Computed values

When Au₂AgCuIn (space group R3m) is calculated with r2SCAN, the calculated band gap is 0.00 eV.
We ran PBEsol on a film, in (100) orientation, of LaPdAuGe₂ (approximately 9 Å thick, indexed in the ordered unit cell, with Ag on the outermost Au sites) and found that its calculated band gap is 0.00 eV.
We ran HSE06 on a (101) slab of HfPd₄Zn₅ (space group P4/mmm) (6.0 Å thin film) and found that its calculated band gap is 0.00 eV.
As measured, SnS (Pnma) has a band gap of 1.07 eV. We ran HSE06 on tin monosulfide (SnS) (space group I4/m) and found that its calculated band gap is 1.79 eV.
When MgSnGe2O6 (space group R3) is calculated with HSE06, the calculated band gap is 4.04 eV.
When Sc2RuZn2 (space group I4/mmm) is calculated with HSE06, the calculated band gap is 0.00 eV.
When U₂SbN₂ (space group I4/mmm) is calculated with PBEsol, the calculated band gap is 0.00 eV.
We ran HSE06 on BaSO4 (space group Pnma) and found that its calculated band gap is 8.06 eV.
We ran PBEsol+U on CoSnO3 (space group R-3) (remark: doubtful: the run may have ended in a false, metastable or unconverged electronic or spin state) and found that its calculated band gap is 0.00 eV.
We ran HSE06 on PdAl (space group P2₁3) and found that its calculated band gap is 0.00 eV.
We ran PBEsol on a film, in (010) orientation, of MgCdZnTe₃ (approximately 9 Å thick, indexed in the ordered unit cell, with S on the outermost Te sites) and found that its calculated band gap is 1.40 eV.
We ran HISS on La₂Pt₄AgGa₃ (space group P-4m2) and found that its calculated band gap is 0.00 eV.
When TiMoS₂SeTe (space group Pm) is calculated with OFR2, the calculated band gap is 0.00 eV.
When a (010) slab of CsCuAs (space group C2/m) (6.2 Å thin film) is calculated with HSE06, the calculated band gap is 0.39 eV.
We ran HSE06 on Ca₂NiO₄ (space group Fd-3m) and found that its calculated band gap is 0.00 eV.
We ran HSE06 on a (100) film of Au3Ag8 (about 9 Å thick ({510} on the underlying cubic axes), with Zn for the outermost Ag) and found that its calculated band gap is 0.00 eV.
We ran HSE06 on Zr6ON3 (space group R3) and found that its calculated band gap is 0.00 eV.
When InGa3Se3S (space group Pm) is calculated with HSE06+D3, the calculated band gap is 1.79 eV.
When Ta₂CSb₂ (space group R-3m) is calculated with HISS, the calculated band gap is 0.00 eV.
We ran rMS-RPBEl on Sr₂InAuN₂ (space group P4mm) and found that its calculated band gap is 0.00 eV.
We ran r2SCAN+D3(BJ) on a sheet of HfZrSe2Te2 (space group Pm) (2 layers) (remark: doubtful: the gap is so narrow that the bands may be crossed or inverted) and found that its calculated band gap is 0.07 eV.
We ran HSE06 on the (110) surface of Sr2OsH6 (space group Fm-3m) (10.7 Å film) and found that its calculated band gap is 2.65 eV.
When RbLi₂Br₂Cl (space group Imm2) is calculated with HISS+SOC, the calculated band gap is 6.25 eV.
We ran HSE06 on a (100) slab of Ti₄CrGa₃ (space group I4/mmm) (10.7 Å thin film) and found that its calculated band gap is 0.00 eV.